compound; symmetry; case; functional; specific surface energy [J m-2]
AgCuHgGeTe4 (121); I-4; -; r²SCAN+rVV10; 0.5
Bi2Sb; Imma; (031) surface; r²SCAN+rVV10; 0.4
YAlS3; Pnma; (110) surface; r²SCAN+rVV10; 0.9
Cs5RbIn2Bi2As2 (20-1); C2/m; -; r²SCAN+rVV10; 0.2